{"compound": "tetragonal Sc8Se7N", "space_group": "I4/mmm", "system": "two solute atoms far from each other", "method": "MS1", "average DOS within approximately ±0.4 eV of the Fermi level [states/eV per atom]": 0.521}
{"compound": "monoclinic MnAu8Cu2", "space_group": "C2/m", "method": "HISS", "average DOS within approximately ±0.4 eV of the Fermi level [states/eV per atom]": 0.226, "spin polarization near the Fermi level [%]": -2.21, "highest spin moment of any atom [μ_B]": 4.568}
{"compound": "hexagonal Ta2Nb3VN6", "space_group": "P-6m2", "system": "Nb-site Sn (site 2 of 2), sublattice concentration 1/12", "method": "MVS", "average DOS within approximately ±0.4 eV of the Fermi level [states/eV per atom]": 0.251}
{"compound": "cubic YCu3O4", "space_group": "Pm-3n", "system": "O-site P, sublattice concentration 1/16", "method": "PBEsol", "average DOS within approximately ±0.4 eV of the Fermi level [states/eV per atom]": 0.389}
{"compound": "cubic Co2ZnSi", "space_group": "Fm-3m", "system": "Si-site Ge, sublattice concentration 1/8", "method": "r2SCAN", "average DOS within approximately ±0.4 eV of the Fermi level [states/eV per atom]": 0.580}
{"compound": "CaLa2In9", "space_group": "P4/mmm", "system": "neutral In vacancy (site 3 of 4), 24-atom cell", "method": "r2SCAN", "average DOS within approximately ±0.4 eV of the Fermi level [states/eV per atom]": 0.486}
{"compound": "monoclinic Au2Ga5", "space_group": "C2/c", "method": "PBEsol", "average DOS within approximately ±0.4 eV of the Fermi level [states/eV per atom]": 0.270}
{"compound": "Nb4B2SnAs", "space_group": "P-6m2", "method": "r²SCAN+SOC", "average DOS within approximately ±0.4 eV of the Fermi level [states/eV per atom]": 0.338}
{"compound": "hexagonal V5BGe3", "space_group": "P63/mcm", "system": "vanadium-site Cr (8-fold site), sublattice concentration 1/20", "method": "WC", "average DOS within approximately ±0.4 eV of the Fermi level [states/eV per atom]": 0.779}
{"compound": "orthorhombic ordered Sn0.3Si0.7", "space_group": "Imm2", "method": "HSE06", "average DOS within approximately ±0.4 eV of the Fermi level [states/eV per atom]": 0.057}
{"compound": "tetragonal ScZr9In2", "space_group": "P4/mmm", "system": "In-site Cd, sublattice concentration 1/8", "method": "r²SCAN+SOC", "average DOS within approximately ±0.4 eV of the Fermi level [states/eV per atom]": 1.036}
{"compound": "tetragonal FeIr4ZnGa2", "space_group": "P4/mmm", "method": "PBEsol", "average DOS within approximately ±0.4 eV of the Fermi level [states/eV per atom]": 0.406, "spin polarization near the Fermi level [%]": -24.67, "highest spin moment of any atom [μ_B]": 3.186}
{"compound": "tetragonal CaPt4Si2", "space_group": "P42/mnm", "system": "neutral Si self-interstitial, calculated in a cell of 28 atoms", "method": "r2SCAN", "average DOS within approximately ±0.4 eV of the Fermi level [states/eV per atom]": 0.335}
{"compound": "cubic Ir8ZnSn15", "space_group": "F-43m", "method": "AM05", "average DOS within approximately ±0.4 eV of the Fermi level [states/eV per atom]": 0.465}
{"compound": "trigonal Rh2Al3", "space_group": "P-3m1", "method": "SG4", "average DOS within approximately ±0.4 eV of the Fermi level [states/eV per atom]": 0.503}
{"compound": "trigonal HfV3Al2C2", "space_group": "P3m1", "system": "vanadium-site Ti (site 3 of 3), sublattice concentration 1/12", "method": "SOGGA11", "average DOS within approximately ±0.4 eV of the Fermi level [states/eV per atom]": 0.591}